## structurally rearranged fluorine-bearing amorphous HfO₂ that has adsorbed 6.7 HF molecules per square nanometer, removal of one surface atom as H2O(g), 1.20 nm² slab cell
RPBE//r2SCAN+rVV10 results
remark: not checked against measurements; a rebuilt layer, which a real surface needn't reach; an upper bound; one patch of a glass that a learned potential made
E_removal (easiest site found, any ligands from the surface): 0.44 eV

## bare tetragonal SrTiO3(001), SrO-ended, ordered monolayer of the phosphonic acid C6H7O3P (R-PO(OH)2 → RPO3H* + H*, R = phenyl, H* on a surface anion), 4.95 molecules/nm², 3 per cell
optB88-vdW on rev-vdW-DF2 geometries results
remark: this kind of calculation missed its lab check; such changes were mostly too negative
work function shift relative to the uncoated surface, from the vacuum potential step in the absence of band bending: 1.56 eV